Computed values

BaSrCa2Si2 (space group Pmn2_1, no. 31) by DFT-PBEsol (remark: doubtful: the gap is so narrow that the bands may be inverted) => average electron effective mass 0.16 m_0
InGa2Al3P6 (space group P3m1, no. 156) by optB88-vdW => average electron effective mass 0.14 m_0
cesium niobate (space group R3m, no. 160) by DFT (LDA) => average electron effective mass 1.61 m_0
GdHBr2 (space group P6_3/mmc, no. 194) by r²SCAN+D3(BJ) (remark: doubtful) => average electron effective mass 9.09 m_0
In2As2STe5 (space group R3m) by r²SCAN+rVV10 (remark: doubtful: the gap is so narrow that the bands may be inverted) => average electron effective mass 0.19 m_0
Sn2ZrSiO6 (space group R3, no. 146) by r²SCAN+rVV10 => average electron effective mass 0.98 m_0
Na2HfWO6 (space group R-3, no. 148) by DFT-PBEsol (remark: doubtful) => average electron effective mass 0.51 m_0
InGa3Sb4 (space group Pmm2, no. 25) by TASK => average electron effective mass 0.03 m_0
CsBiS2 (space group R3m, no. 160) by DFT-PBEsol => average electron effective mass 0.22 m_0
RbMgAsCl6 (space group P312, no. 149) by TASK => average electron effective mass 3.33 m_0
TeAsBr (space group P6_3mc, no. 186) by r²SCAN+D3(BJ) => average electron effective mass 0.25 m_0
CaMgBiH (space group P4/nmm, no. 129) by DFT-HSE06 => average electron effective mass 0.33 m_0
SiGeSe4O12 (space group P-1, no. 2) by DFT-r2SCAN (remark: doubtful) => average electron effective mass 1.41 m_0
Ta2Nb2Co4Si3Ge (space group I-42m, no. 121) by WC => average electron effective mass 0.24 m_0
Ti2Pt2GeSi (space group R3m, no. 160) by DFT-PBEsol => average electron effective mass 0.54 m_0
Cd2HgMgTe4 (space group Pmm2, no. 25) by DFT-PBEsol => average electron effective mass 0.06 m_0
K2WO4 (space group I-42m) by HSE12 => average electron effective mass 0.71 m_0
Be2SSe (space group I-42d, no. 122) by vdW-DF3-opt1 (remark: doubtful) => average electron effective mass 0.36 m_0
Na2PbS2 (space group P-3m1, no. 164) by DFT-PBEsol => average electron effective mass 0.31 m_0
Ag3VS2Te2 (space group Cmm2, no. 35) by LDA+U => average electron effective mass 1.63 m_0
LiAg2NbSeS3 (space group Cm) by DFT-PBEsol => average electron effective mass 1.21 m_0
YAlAs2 (space group P3m1, no. 156) by rSCAN => average electron effective mass 0.14 m_0
AlGa2PSb2 (space group I-4m2, no. 119) by DFT-r2SCAN => average electron effective mass 0.20 m_0
KNaTa2O6 (space group Fm-3m, no. 225) by mBJ (remark: doubtful) => average electron effective mass 0.52 m_0